## Ir$_2$Lu$_5$ [No. 15]
r²SCAN+SOC results
N(E) within ~0.4 eV of E$_F$: 0.779 states/eV per atom

## AlIrRuZr [No. 216], cobalt-for-ruthenium substitution ($\mathrm{Co_{Ru}}$), 1-in-8 replacement
TPSSh results
calculated max. energy gap near E$_F$: 0.218 eV
calculated electronic gap between occupied and empty levels: 0.000 eV
M$_{tot}$ per cell: 1 μ_B
largest atomic spin magnetic moment: 1.411 μ_B

## Au$_4$Ir$_3$La$_8$Pd [No. 166], neutral missing iridium atom ($\mathrm{v_{Ir}}$), cell size N$_{atoms}$ = 32
vdW-DF-C09 results
N(E) within ~0.4 eV of E$_F$: 0.657 states/eV per atom

## ordered W$_{0.375}$Mo$_{0.625}$ [No. 25], chromium-for-molybdenum substitution ($\mathrm{Cr_{Mo}}$) (site 4 of 5), doped with 20% chromium
HSE06 results
N(E) within ~0.4 eV of E$_F$: 0.396 states/eV per atom

## ordered W$_{0.5}$Mo$_{0.5}$S$_{1.5}$Se$_{0.5}$ [No. 164], phosphorus-for-selenium substitution ($\mathrm{P_{Se}}$), 1-in-6 replacement
r²SCAN+D3(BJ) results
a-axis lattice constant: 3.202 Å
lattice constant c: 24.77 Å
average nearest-neighbor distance at the 3-coordinate dopant site: 2.409 Å
change in average atomic volume: -1.126 %

## As$_4$P$_4$Sc$_3$Y$_5$ [No. 12]
HSE06 results
calculated energy band gap: 0.00 eV

## Ru2O5 [C2/m]
HSE06 results
N(E) within ~0.4 eV of E$_F$: 0.218 states/eV per atom

## Al$_5$Co$_4$Nb [No. 123], neutral missing niobium atom ($\mathrm{v_{Nb}}$), cell size N$_{atoms}$ = 40
r2SCAN results
N(E) within ~0.4 eV of E$_F$: 0.439 states/eV per atom

## AsCr$_2$ [No. 129]
r²SCAN-L results
N(E) within ~0.4 eV of E$_F$: 1.179 states/eV per atom
spin polarisation of the electronic states near the Fermi level: 41.66 %
largest atomic spin magnetic moment: 3.323 μ_B
measured: ordered moment 1.34 μB (Cu2Sb type, for Cr, site M(II))

## InRh$_2$Zr$_2$ [No. 127], neutral antisite rhodium on the indium sublattice ($\mathrm{Rh_{In}}$), 30-atom supercell, elemental reference states
PET-OMAD-S (machine-learned potential) results
formation energy: 0.26 eV

## (11$\bar{2}$0) GaPtSr surface [No. 187], t$_{film}$ = 10.8 Å
HSE06 results
remark: doubtful: it includes the strain energy of another functional's geometry
surface energy γ: 0.84 J m⁻²

## Co$_2$In$_3$ [No. 164], nickel-for-cobalt substitution ($\mathrm{Ni_{Co}}$), 1-in-12 replacement
HSE06 results
remark: doubtful: it includes the strain energy of another functional's geometry
substitutional energy: -2.56 eV

## Sc6ZnIn [P4/mmm], Hg substituting for Zn, 1 in 4
LDA results
N(E) within ~0.4 eV of E$_F$: 1.427 states/eV per atom

## K$_2$Pd$_3$Te$_4$ [No. 69]
r2SCAN results
calculated minimum vertical band gap: 0.614 eV

## Sc6Se2S3 [C2/m], (010) surface, 11.0 Å film
r2SCAN results
N(E) within ~0.2 eV of E$_F$: 0.659 states/eV per atom

## Cl$_2$CrO$_2$Tl [No. 25], ultrathin sheet, N = 2 layers
vdW-DF2 results
magnetization M: 0.50 μB/atom